Calculated properties

formula, symmetry, system, theory, remark, highest-frequency Γ mode without LO–TO splitting [1/cm]
ordered Cs1.5Li1.5P, "R-3m, No. 166", fixed Cs3Li3As2 cell, WC, without LO-TO splitting, 489